Calculated properties

1. zinc-blende GaAs (space group F-43m), Pd on Ga's site, charge 0, spin 3/2, about Td symmetry, nucleus: As with 4 Ga at 2.45 to 2.46 Å, 6.18 Å from the atom with the most spin, mean of 12 alike: PBEsol on HSE06 geometries (remark: the ground state is unsure) quadrupole coupling constant e²qQ/h of ⁷⁵As 5.60 MHz, local spin population from Voronoi analysis 0.034 electrons